r2SCAN meta-GGA run on InGaZnO4 in the amorphous phase, Zn atom (with a share of the trapped electrons; neighbours O at 2.02, 2.05 and 2.09 Å; nearest metal Ga at 2.38 Å; 1.51 Å from the defect) at an O vacancy (charge 0; the missing O was bonded to 1 In, 1 Ga and 2 Zn; nearest metals Zn at 1.5 Å, Ga at 2.0 Å, Zn at 2.3 Å, In at 2.9 Å and Ga at 3.3 Å) (remark: such values missed their lab check; a learned potential made the glass; the sign means little, as η is near 1) finished: ⁶⁷Zn NQCC (C_Q) = 19.8 MHz, quadrupolar asymmetry parameter ηQ = 0.84
HISS run on diamond cubic Si in Fd-3m, Sn on Si's site next to interstitial H, net spin 0 μB at charge +1 and 1 μB at charge 0, in a metastable form at charge +1 (remark: one charge is never the lowest (negative U); such values missed their lab check) finished: vertical PL energy, conduction band electron captured by the defect at q = +1 = 1.01 eV, E_abs for electron photoemission to the conduction band from q = 0 (vertical) = 1.35 eV, vertical transition energy for radiative hole capture, initial charge state 0 = 0.07 eV, vertical optical ionization energy, hole to the valence band, initial charge state +1 = 0.41 eV
LAK ΔSCF on r2SCAN geometries run on amorphous indium gallium oxide with an atomic In:Ga ratio of 3:1, In atom (with a share of the trapped electrons; neighbours O at 2.10, 2.24, 2.28, 2.31 and 2.35 Å; nearest metal Ga at 2.83 Å; 1.9 Å from the defect) at an O vacancy (charge 0; the missing O was bonded to 2 In and 2 Ga; nearest metals Ga at 1.8 Å, In at 1.9 Å, Ga at 2.2 Å, In at 2.7 Å and Ga at 3.3 Å) (remark: not checked against measurements; a learned potential made the glass; it may ionize in a larger cell) finished: In 3d BE shift vs. mean In BE of the defect-free film = -0.44 eV
ωB97X-D3(BJ) run on transition state of the gas-phase abstraction Rh(Me-amd)(CO)2 + H → Rh(CH3NC(CH3)NCH2)(CO)2 + H2, doublet path; Me-amd: N,N'-dimethylacetamidinate finished: magnitude of the imaginary vibrational frequency = 1252 cm^-1, net charge of the first reactant fragment from Hirshfeld population analysis = 0.06 e, net spin population on the first reactant fragment = 0.48
r2SCAN + T-matrix and Boltzmann transport run on 4H-silicon carbide, interstitial hydrogen atom (H_i), 4H polytype, charge -1, no free-carrier scattering, averaged over directions (remark: this method missed its lab check on dopants that give free carriers; the defect's scattering is probably a little low) finished: defect concentration giving ΔκL/κL,0 = −10% at 300 K = 1.1e+19 cm^-3, defect concentration giving ΔκL/κL,0 = −50% at 300 K = 2.5e+20 cm^-3
r2SCAN+rVV10 run on an adatom of Ti on free-standing monolayer 2H-MoS2 (remark: such values missed their lab check) finished: trap level Et − Ev (+2/+1) = 0.09 eV, trap depth Ec − Et (+2/+1) = 1.68 eV, vacuum-aligned ε(+2/+1) = -6.07 eV, trap level Et − Ev (+1/0) = 0.57 eV, trap depth Ec − Et (+1/0) = 1.19 eV, vacuum-aligned ε(+1/0) = -5.59 eV
LC-ωPBE-D3(BJ)/SMD//B3LYP-D4 with no outer waters run on the aqueous conversion of [La(H2O)9]³⁺ (tricapped trigonal prismatic, singlet) to [La(H2O)8]³⁺ (square antiprismatic, singlet), balanced by liquid water (remark: not checked against measurements) finished: standard Gibbs free energy change at 25 °C = 1.9 kJ/mol
r2SCAN+rVV10 run on NH2/H-terminated AlN(10-10) (one NH2 on each surface Al, one H on each surface N), band of the symmetric N-H stretch of weakly hydrogen-bonded NH2 bonded to Al and Hf (one mode per cell) at the reacting site after the step N-H* + Hf(NEtMe)4 → N-Hf(NEtMe)3* + HNEtMe, 0.9 nm² cell (remark: noisy force constants; the product may have lower forms; rough for a hydrogen-bonded group) finished: anharmonic vibrational frequency in the Morse approximation = 3194 cm^-1
r2SCAN+rVV10//rev-vdW-DF2 run on CH on CH-precovered Ir(111) (precoverage 5.8 nm⁻²), 1.03 nm² cell (remark: the same calculation in rev-vdW-DF2 missed its lab check on clean surfaces) finished: reaction energy of formation from gaseous CH4 and gaseous H2 = 0.83 eV, adsorption energy relative to that on the clean surface (positive = destabilized) = 0.41 eV
GGA-PBEsol run on Ce-doped polar orthorhombic ZrO2 (Pca2₁) with Ce on 12.5% of cation sites, (001) film at +2% biaxial strain, one quasi-random Zr28Ce4O64 cell, single domain, axis 1 the long one and 3 along the polarization as counted from fluorite (remark: not checked against measurements) finished: elastic constant C11 = 233 GPa, elastic constant C22 = 337 GPa, elastic constant C33 = 322 GPa, elastic constant C23 = 113 GPa, elastic constant C13 = 78 GPa, elastic constant C12 = 78 GPa
r2SCAN-D4//PBE0-D3(BJ) run on gas-phase reaction Sb(SiMe3)3 + NH3 → Sb(SiMe3)2(NH2) + SiHMe3 (remark: not checked against measurements; the barrier from the reactants' complex may be much higher) finished: apparent enthalpy barrier of the single step at 298 K, relative to infinitely separated reactants = 218.2 kJ/mol
transition-state theory on rev-vdW-DF2//r2SCAN+rVV10 run on OH-terminated amorphous SiO2 (4.1 OH nm⁻²), reaction [C4H10O3P]* + Mo(PhEt)2 → [C4H10O3P]Mo(PhEt)* + PhEt (Mo(PhEt)2 = bis(ethylbenzene)molybdenum) at a full inhibitor layer of butylphosphonic acid (bound by BuPO3H2 + OH* → PC4H10O3* + H2O; 3.4 per nm²), less one molecule per cell,, 1.45 nm² cell, gas at 10 Pa (remark: not checked against measurements; no saddle was found; one patch of a glass that a learned potential made; the products lie above the transition state; the slab has a lower form; with estimated vibrations) finished: base-10 logarithm of the reactive sticking coefficient, 250 °C = -27.2
rev-vdW-DF2 with HSE06 band edges run on α-SnO in P4/nmm, Ge on Sn's site, with the pure elements as reservoirs (remark: an unsure finite-size correction; not checked against measurements) finished: defect formation enthalpy with the Fermi energy at midgap = 0.40 eV, equilibrium charge state for a mid-gap Fermi level = 0.00 e
PBE0-D3(BJ)//ωB97X-D3(BJ) run on gas-phase AlH2Cl fragmenting into AlHCl and atomic hydrogen (remark: not checked against measurements) finished: 0 K bond dissociation energy = 3.34 eV
ωB97X-D3(BJ) run on pre-reaction complex for the gas-phase abstraction reaction Zn(CH3)2 + OH → Zn(CH2)(CH3) + H2O, doublet finished: carbon–hydrogen distance for the bond that the reaction cleaves = 1.09 Å, Mayer bond order of the C–H bond broken in the reaction = 0.96, distance between the O and H atoms that become bonded in the reaction = 2.56 Å, Mayer bond order of the O–H bond formed in the reaction = 0.00
rev-vdW-DF2 run on HCOO adsorbed on Mo(321) (remark: this method missed its lab check) finished: E_f [H2O(g)/CH4(g)/H2(g) reference] = -0.43 eV
HSE06 hybrid DFT run on InAl7N8 in Cm, interstitial Ni, an ordered alloy (remark: a lower state may be missing; less sure for a partly filled d or f shell; the host's gap may be too narrow; this method missed its lab check) finished: trap level Et − Ev (+2/+1) = 1.84 eV, trap depth Ec − Et (+2/+1) = 2.71 eV, trap level Et − Ev (+1/0) = 2.99 eV, trap depth Ec − Et (+1/0) = 1.56 eV
r2SCAN-D4//ωB97X-D3(BJ) run on gas-phase dissociation BH2(NMe3) → BH2 + NMe3 (remark: not checked against measurements) finished: 0 K bond dissociation energy = 1.75 eV
r2SCAN on r2SCAN+rVV10 geometries run on slab model of the orthorhombic Pca21 Hf0.5Zr0.5O2 (011) surface (free-standing, 8 cation layers), polar axis c, Hf and Zr in alternate planes, with 4 H2O taken up on each face per 37 Å² cell (remark: not checked against measurements) finished: relative energy of the parent bulk polymorph, referenced to bulk monoclinic P21/c = 54.6 meV per cation
a collision-limit estimate on r2SCAN-D4//PBE0-D3(BJ) run on the gas-phase reaction ZrEtCl3 → ZrEtCl2 + Cl (remark: not checked against measurements) finished: log10 of an upper bound on the high-pressure rate constant in s⁻¹ at 200 °C = -37.7, log10 of an upper bound on the high-pressure rate constant in s⁻¹ at 300 °C = -28.2, log10 of an upper bound on the high-pressure rate constant in s⁻¹ at 400 °C = -21.6
HSE06 on r2SCAN geometries run on amorphous In-Ga-Zn oxide (In:Ga:Zn = 2:1:2), Zn atom (bonded to 4 O at 1.85 to 2.04 Å), defect-free, quenched sample 4 (remark: such values missed their lab check; a learned potential made the glass) finished: ⁶⁷Zn NQCC (C_Q) = -26.2 MHz
r2SCAN meta-GGA run on ZrO2 in Pca21, H on O's site, on the 4a site with 3 Zr + 1 O neighbours at a mean 2.23 Å (remark: this charge state isn't settled) finished: Bader charge on H for defect charge state q = -2 = -0.69 e, Bader charge on H for defect charge state q = -3 = -0.67 e
r2SCAN meta-GGA run on platinum dialuminide in Fm-3m, O trapped at a vacancy of Pt, O next to 3 Al (remark: not checked against measurements; a lower, broken-up form of the interstitial isn't counted) finished: ZPE-uncorrected E_bind(O_i–vacancy) with attraction taken as positive = 2.42 eV, Eb of interstitial O to the vacancy (with ZPE, Eb > 0 for attraction) = 2.43 eV
r2SCAN+rVV10 on rev-vdW-DF2 geometries run on β-phase Si3N4(0001) (areal densities: OH 6.0 nm⁻², NH 6.0 nm⁻²), ordered monolayer of the silanetriol C11H26O3Si (O-H* + R-Si(OH)3 → O-Si(OH)2R* + H2O, R = undecyl), 2 molecules per nm², 1 per cell (remark: not checked against measurements; the silanes aren't cross-linked) finished: reaction energy per molecule relative to the uncoated surface and gas-phase molecules (negative = favorable) = -1.47 eV
r2SCAN+rVV10 run on AlMe2(OiPr) adsorbed on a free monolayer of h-BN, coverage 0.74 per nm², intact finished: E_def(surface) = 1.33 eV, adsorbate contribution to the deformation energy = 0.59 eV, adsorbate-surface interaction energy E_int at the adsorbed geometry = -2.59 eV, nonlocal dispersion contribution to the adsorption energy = -0.45 eV
optB88-vdW//rev-vdW-DF2 run on reaction SiCl* → Cl* + Si* on Si-terminated ZrSi2(021) (axes c < a < b) (remark: the same calculation in rev-vdW-DF2 missed its lab check) finished: activation energy (Ea) relative to the adsorbed reactant state = 0.59 eV
optB88-vdW//rev-vdW-DF2 run on Cl elimination from adsorbed cyclo[C(CH2CH3)(SiCl)CHCHCHCH] to adsorbed cyclo[C(CH2CH3)(Si)CHCHCHCH] plus adsorbed Cl on the Si-terminated CoSi2(111) surface (remark: not checked against measurements) finished: ΔE of reaction with adsorbates at infinite separation = 0.14 eV
B2GP-PLYP-D3(BJ)//ωB97X-D3(BJ) run on gaseous 4-NCC6H4NH2, name: 4-aminobenzonitrile (remark: more diffuse functions might bind the anion more; the ion is at best metastable; a dipole-bound anion wouldn't show in this basis) finished: electron affinity (adiabatic) = -0.33 eV
GGA-PBEsol run on fcc copper, diffusion of the Mo_Cu-V_Cu complex, path: the lowest for long-range travel finished: E_mig = 0.93 eV
B2GP-PLYP-D3(BJ)//ωB97X-D3(BJ) run on ReO3⁻ formation from gaseous ReO3H by electron-induced ion-pair dissociation with loss of H⁺ (remark: not checked against measurements) finished: thermochemical threshold at 0 K = 13.67 eV
r2SCAN meta-GGA run on amorphous indium zinc oxide with an atomic In:Zn ratio of 5:1, In atom (with a share of the trapped electrons; neighbours O at 2.19, 2.20, 2.27, 2.40 and 2.57 Å; nearest metal In at 2.99 Å; 1.76 Å from the defect) at an O vacancy (charge 0; the missing O was bonded to 4 In; nearest metals In at 1.8 Å, In at 2.0 Å, In at 2.8 Å, In at 2.8 Å and In at 3.7 Å) (remark: a learned potential made the glass; the structure isn't a minimum in HSE06; it may ionize in a larger cell; includes a lasting rearrangement of the glass) finished: change in s-orbital occupation in the atomic sphere relative to the same atom in the defect-free structure = 0.08
r2SCAN meta-GGA run on F-43m InP containing 6.1×10²⁰ cm⁻³ of Se_P defects (3.12% of P sites), periodic array of neutral dopants, at the undoped r2SCAN+rVV10 lattice, no spin-orbit coupling (remark: not checked against measurements) finished: host-core-aligned shift of the valence band maximum (VBM) with doping = -0.059 eV, spectral weight PKm(k) of the valence band edge state = 99 %, Se-projected weight of the valence-band edge = 1.5 %, conduction-band shift ΔEc relative to the undoped crystal, aligned at the host cores = -0.082 eV, band-unfolding weight of the CBM state = 98 %, Se character of the CBM = 1.5 %